Computed values

Q: What does DFT-HSE06 give for the C-Mg pair (C_{O}–Mg_{Hf}) in ferroelectric orthorhombic HfO2 (in its lowest form at each charge) (remark: the supercell may bias an open shell's anisotropy; not checked against measurements)?
A: The slope of the formation energy with tensile biaxial strain in the (001) plane (charge +1, Fermi level at the valence band top) is -37 meV/% and the slope of the formation energy with tensile strain under uniaxial stress along [100] (charge +1, Fermi level at the valence band top) is 29 meV/%.